First-principles data

Y5Co2Bi (space group I4/mcm); PBEsol, from the Fermi surface; mean plasma frequency 2.23 eV
ZnBe$_{4}$(CN$_{2}$)$_{5}$ (space group I$\bar{4}$); r2SCANh; ε$_{∞}$ 3.46; lowest zone-centre optical mode frequency 158 cm-1; highest zone-centre vibrational frequency including the LO shift 2328 cm-1
PtPaSe (space group P4/nmm); r2SCAN+rVV10; density 13.05 g/cm3; energy relative to the most stable decomposition products 36 meV atom⁻¹; cohesive energy (E$_{coh}$) 6.57 eV per atom; density of states at the Fermi energy 0.60 per eV per atom
WMoSe$_{4}$ (space group P$\bar{6}$m2), carriers: holes; full matrix elements in PBEsol, on HSE06's bands; μ$_{h}$ from full matrix elements 1100 cm²/(V s)
LaBeSi (space group P6$_{3}$/mmc); DFT (r2SCAN); −∂ln ω/∂ln V of the highest-frequency phonon at Γ 1.41; frequency shift per unit pressure of the highest Gamma-point phonon 8.86 cm⁻¹ per GPa; maximum zone-center phonon frequency without the nonanalytic correction 520 cm-1; Raman pressure coefficient ∂ω/∂p (highest-frequency Raman line) 9.53 cm⁻¹ per GPa; bulk modulus K under hydrostatic loading 83 GPa; upshift of the highest-wavenumber Raman line at 1% compressive linear strain 23.7 cm-1
V$_{3}$NiB$_{5}$ (space group Cmcm); DFT (r2SCAN); modulus of rigidity 221 GPa; elastic modulus (E) 529 GPa
Ag2GaAlTe4 (space group I-42m), temperature: 600, bands: hse06, carriers: electrons, doping: 19; phonons at Γ and the response to a field (r2SCAN+rVV10); low-frequency dielectric constant used as input to AMSET 11.0; effective polar optical phonon energy 26 meV
CdIn2GeN4 (space group I-42m); hybrid DFT (HSE06); calculated smallest valence-to-conduction band separation at the same k-point 1.15 eV
Na$_{2}$SnBi$_{3}$ (space group Pmn2$_{1}$); r2SCAN+rVV10, for the best-conducting or the mean polarisation (remark: above a zero of ε1 at 0.61 eV that is too damped to count); lowest plasmon energy (best-conducting or mean polarization) 11.76 eV
RuW$_{2}$Te$_{4}$ (space group P$\bar{1}$); r2SCAN+rVV10; volume 25.2 A^3/atom
Mo$_{3}$O$_{3}$N (space group P6$_{3}$/m); DFT (r2SCAN); net spin moment 0.00 μB/atom
GaSiTe (space group R$\bar{3}$m), scheme: MBD-FI, parts: layers; HSE06+MBD-FI; HSE06+MBD-FI exfoliation energy 14.0 meV Å⁻²
BPH$_{4}$ (space group P3$_{1}$); the Bethe-Salpeter equation (on r2SCAN's bands); S$_{1}$ exciton binding energy (BSE) 1.443 eV; energy offset ΔE of the lowest optically bright exciton from the lowest singlet state 0.000 meV; offset above S$_{1}$ of the lowest singlet exciton that is not optically dark 0.000 meV; total oscillator strength of the first bright excitonic transition 2.89 per nm³; lowest bright exciton oscillator strength for optimally polarised light 8.7 per nm³; exciton singlet–triplet splitting 385.9 meV
Ra$_{6}$PdTe$_{3}$ (space group P$\bar{3}$m1); r2SCAN+rVV10; density 5.95 g/cm3; energy relative to the most stable decomposition products 67 meV atom⁻¹; cohesive energy (E$_{coh}$) 3.44 eV per atom; density of states at the Fermi energy 0.38 per eV per atom
TaBO4 (space group I41/amd), temperature: 300, mass of: Ta, mass: 92.9; Boltzmann equation in the hybrid HSE06, with Ta's mass set to 92.9; ⟨κ$_{l}$⟩ (300 K, BTE, HSE06, one element assigned a different mass) 49.97 W/(m K); maximum directional κ$_{lat}$ at T = 300 K from the phonon BTE with HSE06 force constants and an artificial mass for one element 59.42 W/(m K); smallest eigenvalue of κ$_{lat}$ (HSE06, phonon BTE, T = 300 K, one element's mass altered) 45.24 W/(m K); κ$_{L}$,max/κ$_{L}$,min at 300 K (HSE06 phonon BTE, mass of one element altered) 1.31; isotopically pure κ$_{lat}$ at 300 K (orientational average, phonon BTE, HSE06, mass substitution on one element) 50.20 W/(m K); mean frequency-normalised phonon broadening at 300 K from HSE06 Boltzmann transport with one element's atomic mass artificially changed 0.57 %
Co$_{2}$Pt (space group Cmcm); DFT (r2SCAN); ΔH$_{f}$ -0.09 eV per atom
orthorhombic tin tungstate, temperature: 300; DFT (r2SCAN); phonon thermal conductivity κ$_{ph}$ in the direction where it is highest, from the Boltzmann equation with r2SCAN at 300 K 2.08 W/(m K); average LTC at 300 K excluding isotope scattering, from r2SCAN Boltzmann transport calculations 1.93 W/(m K); 4-phonon to total scattering rate ratio for heat-carrying modes (phonon BTE, r2SCAN, 300 K) 18.2 %; phonon mean-free-path at a normalised accumulated thermal conductivity of 0.5 at 300 K (Peierls–Boltzmann equation, r²SCAN) 2.0 nm; lattice thermal conductivity κ$_{a}$ at 300 K from r2SCAN BTE calculations 2.08 W/(m K); κ$_{lat}$,b (300 K, BTE, r2SCAN) 1.86 W/(m K)
NbOCl (space group R3m); r2SCAN, static, by perturbation theory; powder average of the second-order non-linear coefficient d at zero frequency 82.60 pm/V; largest static nonlinear optical coefficient d for parallel polarisations 110.40 pm/V
GdCr$_{2}$SbO$_{6}$ (space group Pc); DFT (r2SCAN); ΔH$_{f}$ -2.45 eV per atom
RbTlVO3 (space group P21/m); r2SCAN+U (remark: the magnetic order is undecided); net spin moment 0.17 μB/atom
Tl$_{4}$SrTe$_{3}$ (space group I4/mcm), temperature: 600, bands: hse06, carriers: holes, doping: 19; perturbation theory (r2SCAN); electronic contribution to the dielectric constant as entered in AMSET 13.5
GaSb (space group Pbcm); r2SCAN+rVV10; net spin moment 0.00 μB/atom
YTaB$_{4}$(11$\bar{2}$4) surface (space group P6/mmm); DFT (r2SCAN); surface formation energy 2.58 J m⁻²
CsGaP (space group Immm); DFT (r2SCAN); ΔH$_{f}$ -0.49 eV per atom
ScZr$_{2}$N$_{3}$ (space group Immm); DFT (r2SCAN); bulk modulus B 248 GPa
Ca7Si16O39 (space group P-3); DFT (r2SCAN) (remark: without LO-TO splitting); ω$_{max}$(Γ) 1242 cm-1
ZrNbC$_{2}$ (space group P4/mmm); DFT (r2SCAN); volume 12.1 A^3/atom
MgAl$_{2}$Te$_{4}$(100) surface (space group I$\bar{4}$); DFT (r2SCAN); surface formation energy 0.45 J m⁻²
MnCoSn (space group Cmcm); DFT (r2SCAN); density 8.31 g/cm3; energy relative to the most stable decomposition products 118 meV atom⁻¹; cohesive energy (E$_{coh}$) 3.76 eV per atom; density of states at the Fermi energy 0.37 per eV per atom; vs lab value: MnCoSn (Ni2In type, P63/mmc): density 9.17 g/cm³ (295 K, X-ray density, X-ray powder diffraction)
FeNi2B3 (space group Cmcm), gap: HSE06, wavelength: 193, period: 100, width: 30, height: 150; Meep, on r2SCAN; wire-grid extinction ratio (ER) at λ = 193 nm 27.8 dB; wire-grid polarizer transmittance at 193 nm 28 %
Co$_{2}$Ni$_{6}$Zn (space group Immm); phonons alone in PBEsol, with the spins held in order, at 300 K; electron-phonon resistivity ρ$_{e}$-ph at T = 300 K 3.08 μΩ cm; phonon-limited electron MFP at 300 K 47.8 nm
cubic NaWO$_{3}$; DFT (r2SCAN); polarization contrast in reflectance at 555 nm 0 points